Computed values

Compound	Case	Method	Remark	Result
Ir(Me-amd)(CO)₂* → Ir(CH₃NC(CH₃)NCH₂)(CO)₂* + H* on Ir(111) with 11.2 Al nm⁻² preadsorbed	1.61 nm² cell, Me-amd: N,N'-dimethylacetamidinate	r2SCAN+rVV10//rev-vdW-DF2	the same calculation in rev-vdW-DF2 missed its lab check on clean surfaces' barriers; the barrier may be far too high, as the path may not begin at the reactant's lowest pose; the search may have missed a lower arrangement of the layer; only an estimate, as no saddle converged	transition-state energy referenced to the vapour-phase reactant -3.10 eV
bare rutile SnO2(110)	band of the symmetric Mo-O stretch of O bonded to Mo and two Sn (one mode per cell) at the reacting site after the step MoO2Cl2 → MoO2Cl* + Cl*, 1.3 nm² cell	PBEsol	such values missed their lab check in r2SCAN+rVV10; the product may have lower forms	vibrational frequency in the harmonic approximation 605 cm^-1